Calculations on a Si dangling bond (backed by two O and one Ge) near the interface of SiO2 on Ge(001) (1.1 Å into the amorphous SiO2 from interface 2, total charge +1, reaction: Si-H + H on an anion → bare Si + H2) with DFT-r2SCAN (remark: one path at one site in one model; the bonds that change differ from those named; the same calculation in HSE06 missed its lab check) yield a transition-state energy E_TS referenced to an isolated neutral DB, H2(g) and a hole at the germanium valence band edge of 0.17 eV and an energy of the final configuration relative to an isolated uncharged dangling bond, H2 in vacuum and a hole at the valence-band maximum of germanium of -1.07 eV.
Calculations on a Ge dangling bond with three Ge back-bonds in the near-interface region of Ge(001) covered by GeO2 (1.5 Å into the Ge from interface 2, total charge +1, reaction: Ge-H + H in a bond of the channel → bare Ge + H2) with DFT-HSE06 (remark: one path at one site in one model; not checked against measurements) yield a transition-state energy E_TS referenced to an isolated neutral DB, H2(g) and a hole at the germanium valence band edge of 1.29 eV and an energy of the final configuration relative to an isolated uncharged dangling bond, H2 in vacuum and a hole at the valence-band maximum of germanium of 0.57 eV.